According to r2SCAN on HSE06 geometries, the Sb–N complex (Sb_Si–N_i) in silicon (Si) (charge +1, spin 1/2, about Cs symmetry, nucleus: Si with 4 Si at 2.33 to 2.36 Å, 3.72 Å from the atom with the most spin, mean of 2 alike) (remark: sensitive to the k-mesh; the isotropic part lacks core polarization) has an isotropic ²⁹Si hyperfine coupling a of -24.5 MHz and an axial ²⁹Si hyperfine coupling b (A∥ = a + 2b) of -3.73 MHz.